Simulation summary

(101)-oriented α-cristobalite SiO2 with a single-silanol surface concentration of 4.9 × 10¹⁴ cm⁻², surface O atom (bonded to H and Si, and to Al of the adsorbate; level with the adsorbate-free surface's top heavy atom) beside intact adsorbed Al(OiPr)3, areal coverage of 0.61 per square nanometer / r2SCAN on r2SCAN+rVV10 geometries / ground-state Bader charge of O: -1.55 e / final-state Bader charge of O, including the core-hole charge: -1.08 e
HfZrO4 (space group Pc), Hf-site Ga (Ga_Hf), polar orthorhombic phase, Hf and Zr in alternate (001) planes, charge -1, atom: O with 1 Hf at 2.03 Å and 2 Zr at 2.03 to 2.14 Å, 2.7 Å from the defect / DFT (r2SCAN) / ground-state Bader charge of O: -1.29 e / Δq_Bader(O) relative to the pristine bulk: 0.06 e
corundum (Al2O3), complex formed by a vacant O site and O-site N (Va_O–N_O), charge -1, atom: O with 4 Al at 1.83 to 2.02 Å, 2.6 Å from the defect / DFT (r2SCAN) / ground-state Bader charge of O: -1.69 e / Δq_Bader(O) relative to the pristine bulk: -0.02 e
InGaZnO4 (space group P2/m), complex formed by an O interstitial and In-site W (O_i–W_In), Ga and Zn ordered in rows, charge +1, on the In site with 6 O at 2.17 to 2.23 Å, atom: O with 1 W at 1.99 Å, 2 In at 2.08 Å and 4 O at 2.29 to 2.39 Å, part of the defect / DFT (r2SCAN) / ground-state Bader charge of O: -1.11 e
monoclinic HfO2, complex formed by a vacant O site and Hf-site La (Va_O–La_Hf), q = +1, 3-fold coordinated O site, host O–Hf bond lengths 2.04–2.14 Å / DFT (r2SCAN) / atoms-in-molecules (AIM) charge of one oxygen atom 5.0 Å from the defect's center: -1.33 e / atoms-in-molecules (AIM) charge of one hafnium atom 5.1 Å from the defect's center: 2.65 e
chlorine-passivated Si(100)-2×1 surface with a single Cl on every dimer atom, O atom (in C7H6O; bonded to C, and to Si of the surface) of reacted benzaldehyde (inserted into a surface Si-Si bond), areal coverage of 0.85 per square nanometer / r2SCAN on r2SCAN+rVV10 geometries (remark: other products may be lower) / ground-state Bader charge of O: -1.38 e / final-state Bader charge of O, including the core-hole charge: -0.82 e / Bader electrons gained by the adsorbate upon core-hole creation (overestimates the charge transfer): 0.29
monoclinic ZrO2 (space group P21/c), Sn on Zr's site, charge -2, atom: O with 3 Zr at 2.11 to 2.19 Å and 1 Sn at 2.60 Å, 2.6 Å from the defect / DFT (r2SCAN) / ground-state Bader charge of O: -1.34 e / Δq_Bader(O) relative to the pristine bulk: 0.02 e
bare Ru(0001), O atom (bonded to C, and to 2 Ru of the surface) of intact adsorbed benzaldehyde, coverage 0.99 per nm² / r2SCAN on r2SCAN+rVV10 geometries / ground-state Bader charge of O: -1.07 e / final-state Bader charge of O, including the core-hole charge: -0.72 e / Bader electrons gained by the adsorbate upon core-hole creation (overestimates the charge transfer): 0.74
bare (111)-oriented iridium surface, O atom (in C4O4W; bonded to C; one of 4 alike) of the adsorbed product of the step W(CO)5* → W(CO)4* + CO* (earlier: W(CO)6 dissociates at its bond to CO), areal coverage of 0.98 per square nanometer / r2SCAN on r2SCAN+rVV10 geometries (remark: the product may have lower forms) / ground-state Bader charge of O: -1.14 e / final-state Bader charge of O, including the core-hole charge: -0.73 e / Bader electrons gained by the adsorbate upon core-hole creation (overestimates the charge transfer): 0.84 / max–min spread in initial-state O 1s chemical shifts among like atoms: 0.29 eV
rutile TiO2, Ti-site Hf (Hf_Ti), charge state 0 / DFT (r2SCAN) / mean QTAIM charge q(O) of 2 atoms 2.0 Å from the centre of the defect: -1.21 e / mean QTAIM charge q(O) of 4 atoms 2.1 Å from the centre of the defect: -1.21 e / mean QTAIM charge q(Ti) of 2 atoms 3.0 Å from the centre of the defect: 2.33 e / mean QTAIM charge q(O) of 4 atoms 3.5 Å from the centre of the defect: -1.18 e / mean QTAIM charge q(O) of 3 atoms 3.6 Å from the centre of the defect: -1.17 e
monoclinic Ga2O3, interstitial C atom (C_i), charge +4, atom: O with 1 C at 1.29 Å and 1 Ga at 2.14 Å, 1.3 Å from the defect / DFT (r2SCAN) / ground-state Bader charge of O: -1.28 e / Δq_Bader(O) relative to the pristine bulk: 0.02 e